Computed values

Task: estimate the r²SCAN result for orthorhombic ZrHfC2 (No. 59).
Answer: density of states within about 0.2 eV of the Fermi energy 0.123 states/eV per atom

Q: What does v2-sregTM give for ZnRh3 (P-6m2)?
A: The density of states within about 0.2 eV of the Fermi energy is 1.208 states/eV per atom and the avg. Fermi velocity v_F is 3.235 10⁵ m/s.

Task: estimate the MS0 result for MoAs2 (C2/m) (started as C2).
Answer: density of states within about 0.2 eV of the Fermi energy 0.317 states/eV per atom

Task: estimate the WC result for cubic Cu4ScMg (No. 216).
Answer: density of states within about 0.2 eV of the Fermi energy 0.528 states/eV per atom

Task: estimate the HISS result for tetragonal AlZrAu2 (No. 123) (on the lattice of Au2AgAl) (remark: doubtful).
Answer: density of states within about 0.2 eV of the Fermi energy 0.508 states/eV per atom and avg. Fermi velocity v_F 6.487 10⁵ m/s

Task: estimate the PBEsol result for trigonal Y3Sb2S (No. 164).
Answer: density of states within about 0.2 eV of the Fermi energy 0.287 states/eV per atom, isotropic shear modulus μ (Hill approximation) 43.88 GPa, Young's modulus (Voigt–Reuss–Hill average) 110.0 GPa, c11 125.1 GPa, c12 38.09 GPa and c13 56.85 GPa

Q: What does HSE06 give for orthorhombic Al3Pt (No. 63)?
A: The density of states within about 0.2 eV of the Fermi energy is 0.172 states/eV per atom.

Task: estimate the MN15-L result for tetragonal Au4AgCa2Sb3 (No. 115).
Answer: density of states within about 0.2 eV of the Fermi energy 0.303 states/eV per atom

Q: What does PBEsol give for orthorhombic Mo4TiNb (No. 65)?
A: The density of states within about 0.2 eV of the Fermi energy is 0.582 states/eV per atom, the isotropic shear modulus μ (Hill approximation) is 102.4 GPa, the Young's modulus (Voigt–Reuss–Hill average) is 267.5 GPa, the polycrystalline Poisson's ratio ν (Hill average) is 0.306, the polycrystalline longitudinal sound velocity is 6.280 km/s and the polycrystalline shear wave velocity is 3.322 km/s.

Q: What does r²SCAN give for tetragonal PdNiPt8 (No. 83) (-0.8% biaxial strain in the (001) plane) (remark: doubtful: the cells may be in different spin or electronic states, so their differences needn't come from the stated change)?
A: The density of states within about 0.2 eV of the Fermi energy is 1.215 states/eV per atom, the spin polarization near E_F is -9.77 %, the largest single-site spin moment (m_max) is 1.107 μ_B, the strain energy E_s is -0.298 meV per atom and the average in-plane normal stress (+ tensile, − compressive) is -1.958 GPa.

Q: What does optB86b-vdW give for Ru3Sb2 (P-3m1)?
A: The density of states within about 0.2 eV of the Fermi energy is 0.816 states/eV per atom.

Task: estimate the r²SCAN result for VW (Fd-3m) (on the lattice of TaW).
Answer: density of states within about 0.2 eV of the Fermi energy 1.154 states/eV per atom and avg. Fermi velocity v_F 4.140 10⁵ m/s

Task: estimate the HSE06 result for tetragonal SnCoCa (No. 129).
Answer: density of states within about 0.2 eV of the Fermi energy 0.370 states/eV per atom, spin polarization near E_F 6.11 % and largest single-site spin moment (m_max) 1.951 μ_B

Q: What does BLYP give for orthorhombic RuMo2 (No. 67) (on the lattice of Mo2Ag)?
A: The density of states within about 0.2 eV of the Fermi energy is 1.299 states/eV per atom.

Task: estimate the r²SCAN+SOC result for Ti2InC (P63/mmc) (-1.5% uniaxial strain along [0001]).
Answer: density of states within about 0.2 eV of the Fermi energy 0.291 states/eV per atom, strain energy E_s 2.718 meV per atom and stress along the uniaxial loading direction (positive for tension) -3.876 GPa

Task: estimate the PBEsol result for tetragonal PtCuCaSi2 (No. 119) (+2.4% biaxial strain in the (001) plane).
Answer: density of states within about 0.2 eV of the Fermi energy 0.431 states/eV per atom, strain energy E_s 8.699 meV per atom and average in-plane normal stress (+ tensile, − compressive) 3.506 GPa

Task: estimate the r²SCAN result for trigonal AgCo2Ru (No. 156) (at 9 GPa).
Answer: density of states within about 0.2 eV of the Fermi energy 0.738 states/eV per atom, avg. Fermi velocity v_F 3.667 10⁵ m/s, spin polarization near E_F -24.09 % and largest single-site spin moment (m_max) 1.952 μ_B

Task: estimate the OFR2 result for Zr3Hf2AlC2 (P3m1) (on the lattice of Zr3Ta2AlC2).
Answer: density of states within about 0.2 eV of the Fermi energy 0.399 states/eV per atom

Task: estimate the LDA result for Hf2CS MAX phase (No. 194).
Answer: density of states within about 0.2 eV of the Fermi energy 0.176 states/eV per atom

Task: estimate the HSE06 result for Hf4ZnN2S (P-6m2).
Answer: density of states within about 0.2 eV of the Fermi energy 0.259 states/eV per atom

Task: estimate the r²SCAN+SOC result for tetragonal CuInMg (No. 129) (remark: doubtful).
Answer: density of states within about 0.2 eV of the Fermi energy 0.312 states/eV per atom

Q: What does HSE06 give for trigonal TiZrN2 (No. 164)?
A: The density of states within about 0.2 eV of the Fermi energy is 0.267 states/eV per atom.

Task: estimate the LDA result for tetragonal CuAu2 (No. 140) (remark: doubtful).
Answer: density of states within about 0.2 eV of the Fermi energy 0.330 states/eV per atom

Q: What does r²SCAN give for monoclinic InPdAu4 (No. 12)?
A: The density of states within about 0.2 eV of the Fermi energy is 0.306 states/eV per atom, the Drude plasma energy ħω_p averaged over directions is 7.112 eV and the directionally averaged resistivity–mean free path product is 10.44 10⁻¹⁶ Ω m².

Task: estimate the PBEsol result for cubic AlCuNiW (No. 216).
Answer: density of states within about 0.2 eV of the Fermi energy 1.022 states/eV per atom, avg. Fermi velocity v_F 2.657 10⁵ m/s, isotropic shear modulus μ (Hill approximation) 40.86 GPa, Young's modulus (Voigt–Reuss–Hill average) 115.2 GPa, c11 224.3 GPa and c12 204.2 GPa

Q: What does HISS give for orthorhombic Ir4LaSrGe4 (No. 65)?
A: The density of states within about 0.2 eV of the Fermi energy is 0.257 states/eV per atom.

Task: estimate the r²SCAN+SOC result for C49 hafnium digermanide (-4.5% biaxial strain in the (010) plane).
Answer: density of states within about 0.2 eV of the Fermi energy 0.283 states/eV per atom, strain energy E_s 62.30 meV per atom and average in-plane normal stress (+ tensile, − compressive) -13.44 GPa

Q: What does PBEsol give for cubic CuMnIn2F6 (No. 225)?
A: The density of states within about 0.2 eV of the Fermi energy is 0.178 states/eV per atom, the spin polarization near E_F is 100 % and the largest single-site spin moment (m_max) is 3.852 μ_B.

Q: What does optB88-vdW give for monoclinic In3AgSr2 (No. 8)?
A: The density of states within about 0.2 eV of the Fermi energy is 0.515 states/eV per atom.

Task: estimate the TM result for hexagonal Al2ZnB6 (No. 191).
Answer: density of states within about 0.2 eV of the Fermi energy 0.101 states/eV per atom

Task: estimate the r²SCAN result for orthorhombic Cu3Ba2P (No. 25) (on the lattice of Ba2Pd3P).
Answer: density of states within about 0.2 eV of the Fermi energy 0.421 states/eV per atom, Drude plasma energy ħω_p averaged over directions 3.245 eV and directionally averaged resistivity–mean free path product 23.71 10⁻¹⁶ Ω m²

Task: estimate the r²SCAN result for La2PtAl (Amm2).
Answer: density of states within about 0.2 eV of the Fermi energy 1.109 states/eV per atom, avg. Fermi velocity v_F 2.430 10⁵ m/s, Drude plasma energy ħω_p averaged over directions 3.011 eV and directionally averaged resistivity–mean free path product 16.30 10⁻¹⁶ Ω m²